First-principles data

1. (0001)-oriented SrCa8Pd6 surface in R-3, slab thickness = 12.0 Å: HSE06 computed VBM–CBM gap 0.00 eV
2. Hf3PdNiAuAl3 in P3, neutral palladium-on-hafnium antisite, 27-atom supercell: r2SCAN electronic DOS in a window of about ±0.4 eV centered on the Fermi energy 0.527 states/eV per atom
3. Sn4MgZnO6 in Pm: HSE06 mean interatomic distance between zinc and its 3 nearest neighbouring atoms 1.907 Å, mean interatomic distance between magnesium and its 3 nearest neighbouring atoms 1.909 Å
4. CaZnO2 in P3121, (10-10) surface, 11.0 Å film: PBEsol ionization potential (IP) 4.88 eV
5. CsK2ScP2O8 in P-3m1, strontium substituting for potassium, 1/4 substitution: PBEsol (remark: doubtful) net spin magnetisation per cell 1 μB
6. CuInHfO4 in Pmc2_1, titanium substituting for hafnium, 1/4 substitution: HSEsol net spin magnetisation per cell 0.222 μB, highest spin moment of any atom 0.095 μB
7. Nb4W2RuCu in R-3m, molybdenum substituting for tungsten, 1/8 substitution: r2SCAN unit-cell parameter a 4.505 Å, unit-cell edge length c 22.12 Å, average distance from the dopant site to its 8 nearest neighbors 2.758 Å, relative variation of the volume per atom -0.090 %
8. Cd2GeAs4 in Pnma, aluminum substituting for arsenic (3-fold site), 1/16 substitution: r2SCAN computed widest band gap in the vicinity of the Fermi level 0.363 eV, computed highest occupied to lowest unoccupied eigenvalue gap 0.363 eV